Computed values

Formula	Symmetry	experiment	Theory	Result
calcium peroxide	Pnnm	CaO2 (I4/mmm): formation enthalpy -652.7 kJ/mol (298 K)	DFT-r2SCAN	ΔEf -2.1 eV per atom
Ti₃CdH	Pm3̄m	-	DFT-r2SCAN	ΔEf -0.2 eV per atom
strontium fluoride	P4/nmm	-	DFT-HSE06	calculated direct gap Eg^dir 8.77 eV
ordered SmMg₁.₅Hg₀.₅	R3̄m	-	DFT-r2SCAN	V/N 25 Å³/atom